Calculated properties

WInLaO$_{6}$ in P312, #149 by DD-RSH-CAM -> calculated minimum direct band gap 5.237 eV
fluorite TiO$_{2}$ in Fm-3m, #225 by r2SCAN -> D$_{calc}$ 4.789 g/cc, ⟨d$_{NN}$⟩ 2.080 Å, a-axis length 4.803 Å, average Ti-site bond length (8 nearest neighbors) 2.080 Å; vs expt.: TiO2 (rutile, P42/mnm): density = 4260 kg/m³, or 4.26 g/cm³ (298 K)